Calculated properties

When the reaction C7H5O2* + H* → PhCOOH at a full inhibitor layer of benzoic acid (bound by PhCOOH + OH* → C7H5O2* + H2O; 3.4 per nm²) on a-SiO2 with a surface OH coverage of 4.1 per nm² (cell footprint 1.45 nm²) is calculated with optB88-vdW//r2SCAN+rVV10 (remark: r2SCAN+rVV10 missed its lab check on layers' densities and losses; one patch of a glass that a learned potential made; the slab has a lower form), the reaction energy (to the adsorbed products) is 0.72 eV, the reaction energy (to the separated products) is 1.83 eV and the desorption energy of the gaseous product is 1.11 eV.

We ran HSE06-D3(BJ)//r2SCAN+rVV10 on the reaction [C6H5O3P]H* + HfCl4 → [C6H5O3P]HfCl3* + HCl at a full inhibitor layer of phenylphosphonic acid (bound by PhPO3H2 + OH* → PC6H5O3* + H* + H2O; 3.3 per nm²), less one molecule per cell, on a-HfO2 with a surface OH coverage of 6.7 per nm² (cell footprint 1.19 nm²) (remark: not checked against measurements; one patch of a glass that a learned potential made) and found that its transition-state energy (relative to the separated reactants) is -0.98 eV, its activation barrier (from the adsorbed state) is 0.68 eV, its reaction energy (from the separated reactants to the adsorbed products) is -1.26 eV and its reaction energy (from the separated reactants to the separated products) is -0.96 eV.